Formula & Symmetry & Functional & Result \\
\hline
ZnCrRhO$_4$ & Imma, #74 & r²SCAN+U & rms vibrational amplitude of Zn in the a direction at 298 K 0.071 Å; u$_{rms}$(Zn) along b at 298 K 0.071 Å; square root of the c-axis mean-square displacement (MSD) of Zn at 298 K 0.071 Å; rms vibrational amplitude of Cr in the a direction at 298 K 0.057 Å; u$_{rms}$(Cr) along b at 298 K 0.059 Å; square root of the c-axis mean-square displacement (MSD) of Cr at 298 K 0.057 Å \\
CaLu2O4 & Pnma & r2SCAN & rms vibrational amplitude of Ca in the a direction at 298 K 0.091 Å; u$_{rms}$(Ca) along b at 298 K 0.085 Å; square root of the c-axis mean-square displacement (MSD) of Ca at 298 K 0.085 Å; rms vibrational amplitude of Lu in the a direction at 298 K 0.068 Å; u$_{rms}$(Lu) along b at 298 K 0.058 Å; square root of the c-axis mean-square displacement (MSD) of Lu at 298 K 0.064 Å \\
Na₃RhCl₆ & #163 & r2SCAN & square root of the c-axis mean-square displacement (MSD) of Na at 298 K 0.173 Å; u$_{rms}$,⊥c(Na, 298 K) 0.160 Å; square root of the c-axis mean-square displacement (MSD) of Rh at 298 K 0.129 Å; u$_{rms}$,⊥c(Rh, 298 K) 0.118 Å; square root of the c-axis mean-square displacement (MSD) of Cl at 298 K 0.160 Å; u$_{rms}$,⊥c(Cl, 298 K) 0.158 Å \\
ZnIrTeO$_6$ & P$\bar{3}$1c, #163 & r2SCAN & square root of the c-axis mean-square displacement (MSD) of Zn at 298 K 0.093 Å; u$_{rms}$,⊥c(Zn, 298 K) 0.085 Å; square root of the c-axis mean-square displacement (MSD) of Ir at 298 K 0.064 Å; u$_{rms}$,⊥c(Ir, 298 K) 0.052 Å; square root of the c-axis mean-square displacement (MSD) of Te at 298 K 0.066 Å; u$_{rms}$,⊥c(Te, 298 K) 0.055 Å \\
SrSiF & R$\bar{3}$m, #166 & r2SCAN & square root of the c-axis mean-square displacement (MSD) of Sr at 298 K 0.084 Å; u$_{rms}$,⊥c(Sr, 298 K) 0.089 Å; square root of the c-axis mean-square displacement (MSD) of Si at 298 K 0.080 Å; u$_{rms}$,⊥c(Si, 298 K) 0.084 Å; square root of the c-axis mean-square displacement (MSD) of F at 298 K 0.100 Å; u$_{rms}$,⊥c(F, 298 K) 0.105 Å \\
lithium uranate (Li$_2$UO$_4$) & Pnma, #62 & r2SCAN & rms vibrational amplitude of Li in the a direction at 298 K 0.140 Å; u$_{rms}$(Li) along b at 298 K 0.158 Å; square root of the c-axis mean-square displacement (MSD) of Li at 298 K 0.143 Å; rms vibrational amplitude of U in the a direction at 298 K 0.067 Å; u$_{rms}$(U) along b at 298 K 0.062 Å; square root of the c-axis mean-square displacement (MSD) of U at 298 K 0.065 Å \\
Cd2Ru(CN)6 & P-31m & r2SCAN & square root of the c-axis mean-square displacement (MSD) of N at 298 K 0.129 Å; u$_{rms}$,⊥c(N, 298 K) 0.133 Å \\
bridgmanite (magnesium metasilicate) & - & r2SCAN & rms vibrational amplitude of O in the a direction at 298 K 0.059 Å; u$_{rms}$(O) along b at 298 K 0.060 Å; square root of the c-axis mean-square displacement (MSD) of O at 298 K 0.059 Å \\
Y3NiAlS7 & P63 & r2SCAN & square root of the c-axis mean-square displacement (MSD) of Y at 298 K 0.090 Å; u$_{rms}$,⊥c(Y, 298 K) 0.090 Å; square root of the c-axis mean-square displacement (MSD) of Ni at 298 K 0.092 Å; u$_{rms}$,⊥c(Ni, 298 K) 0.090 Å; square root of the c-axis mean-square displacement (MSD) of Al at 298 K 0.076 Å; u$_{rms}$,⊥c(Al, 298 K) 0.091 Å \\
AgMg$_2$AlS$_4$ & I$\bar{4}$2m, #121 & r2SCAN & square root of the c-axis mean-square displacement (MSD) of S at 298 K 0.109 Å; u$_{rms}$,⊥c(S, 298 K) 0.105 Å \\
CaMg$_4$S$_5$ & C2/m, #12 & r2SCAN & rms vibrational amplitude of S in the a direction at 298 K 0.082 Å; u$_{rms}$(S) along b at 298 K 0.084 Å; square root of the c-axis mean-square displacement (MSD) of S at 298 K 0.083 Å \\
YScO$_2$(O$_2$) & Cm, #8 & r2SCAN & rms vibrational amplitude of Y in the a direction at 298 K 0.061 Å; u$_{rms}$(Y) along b at 298 K 0.058 Å; square root of the c-axis mean-square displacement (MSD) of Y at 298 K 0.062 Å; rms vibrational amplitude of Sc in the a direction at 298 K 0.067 Å; u$_{rms}$(Sc) along b at 298 K 0.068 Å; square root of the c-axis mean-square displacement (MSD) of Sc at 298 K 0.060 Å \\